Simulation summary

[HSE06-D3//r²SCAN+rVV10] C₂H₆ adsorbate on dimerized Si₀.₅Ge₀.₅(100), 2×1 reconstruction, every dimer atom carrying exactly one Cl, coverage 0.82 per nm², intact (remark: not checked against measurements; one random arrangement of the alloy): adsorption energy (negative if bound) = -0.18 eV
[harmonic transition-state theory on optB88-vdW//rev-vdW-DF2] surface reaction TaHI₄_ads + H_ads → TaI₄_ads + H₂_ads on Al-terminated Al₃Ta(110) (remark: the same calculation in rev-vdW-DF2 missed its lab check on barriers): log10 of the forward rate constant in s⁻¹ (200 °C, per site at unit coverages) = 1.0, log10 of the forward rate constant in s⁻¹ (300 °C, per site at unit coverages) = 3.1, log10 of the forward rate constant in s⁻¹ (400 °C, per site at unit coverages) = 4.6, log10 of the backward rate constant in s⁻¹ (300 °C, per site at unit coverages) = 0.1